First-principles data

When MgAg2SiSe4 [I-42m] is calculated with PET-MAD-S 1.6 (machine-learned potential), the bulk modulus B is 52 GPa.
We ran DFT-PBEsol on ZnIrF6 [R-3, No. 148] and found that its bulk modulus B is 34 GPa.
We ran PET-OMat-S (machine-learned potential) on Ni3Sb [I4/mmm] and found that its bulk modulus B is 165 GPa.
We ran DFT-PBEsol on Mg2ScZrAu2Ag2 [P-4m2, No. 115] and found that its bulk modulus B is 105 GPa.
When CaNi4S4O4 [C2/m] is calculated with DFT-PBEsol, the bulk modulus B is 98 GPa.
When CaMg2Sb2 [P-3m1, No. 164] (under 2 GPa) is calculated with PET-OMAD-S (machine-learned potential), the bulk modulus B is 49 GPa.
When Sr2LaRuO6 [R-3, No. 148] is calculated with DFT-PBEsol (remark: not the ground state), the bulk modulus B is 127 GPa.
We ran DFT-PBEsol on HfZr3 [Pmm2, No. 25] and found that its bulk modulus B is 103 GPa.